Computed values

According to HSE06, Si<sub>Rh</sub> in RhSn<sub>2</sub> (space group I4/mcm, #140) (1 in every 8 substituted) has a D(E) averaged from about 0.4 eV below to about 0.4 eV above E<sub>F</sub> of 0.338 states/eV per atom.

According to r2SCAN, V<sub>N</sub><sup>×</sup> (site 2 of 4) in HfTi<sub>2</sub>N<sub>3</sub> (space group P-1, #2) (24-atom supercell) has a D(E) averaged from about 0.4 eV below to about 0.4 eV above E<sub>F</sub> of 0.393 states/eV per atom.

According to HSE06, HfWSi (space group Pnma, #62) has a D(E) averaged from about 0.4 eV below to about 0.4 eV above E<sub>F</sub> of 0.306 states/eV per atom.

At the HSE06 level, Ir<sub>Co</sub> (site 2 of 2) in Co<sub>4</sub>NiSi<sub>10</sub> (space group I4/mmm, #139) (6.25% Ir substitution) shows a D(E) averaged from about 0.4 eV below to about 0.4 eV above E<sub>F</sub> of 0.217 states/eV per atom.